First-principles data

r²SCAN run on double perovskite NbFeSr2O6 [I4/m] (remark: not the ground state; doubtful) finished: effective mass of electrons = 0.79 m0